{"formula": "InAsS", "sg": "C2/m", "xc": "rev-vdW-DF2", "remark": "without LO-TO splitting", "top zone-centre optical mode [cm-1]": 286}